{"formula": "clean Si(100)-p(2×2) with buckled dimers", "case": "surface Si atom (bonded to 3 Si, and to Al of the adsorbate; 0.2 Å below the adsorbate-free surface's top heavy atom) beside intact adsorbed AlEt3, coverage 0.85 per nm²", "xc": "PBEsol ΔSCF on r2SCAN+rVV10 geometries", "remark": "its lab check passed, but had no case like this; at best metastable, as a reacted form is lower", "Si 2p3/2 core-electron binding energy (CEBE) from the adsorbate-free substrate's vacuum level on a scale anchored to one measured line [eV]": 104.00, "Si 2p3/2 relative binding energy (substrate line set to zero) [eV]": -0.35}
{"formula": "dried amorphous SiO₂ surface with strained, exposed Si and a free OH density of 1.4 nm⁻²", "case": "surface Si atom (bonded to 4 O, and to C of the adsorbate; 1.4 Å below the adsorbate-free surface's top heavy atom) beside intact adsorbed (2,4-dimethylpentadienyl)(ethylcyclopentadienyl)ruthenium, coverage 0.69 per nm²", "xc": "HSE06 ΔSCF on r2SCAN+rVV10 geometries", "remark": "its lab check passed, but had no case like this; one small patch, and a learned potential made the glass; the surface is metastable, as it has a lower form", "Si 2p3/2 core-electron binding energy (CEBE) from the adsorbate-free substrate's vacuum level on a scale anchored to one measured line [eV]": 108.45, "Si 2p3/2 relative binding energy (substrate line set to zero) [eV]": -0.40}